Simulation summary

cubic NiSi2 (Fm-3m), (1 1 0) surface, d_slab = 17.3 Å | r2SCAN meta-GGA | surface energy per unit area: 1.23 J m-2
InGaPAs (Cm), (010) surface, 8.2 Å film | DFT (PBE) | average nearest-neighbor distance ⟨dNN⟩: 2.447 Å | extent of the slab's atomic coordinates along the surface normal: 7.129 Å | closest atom–atom distance: 2.339 Å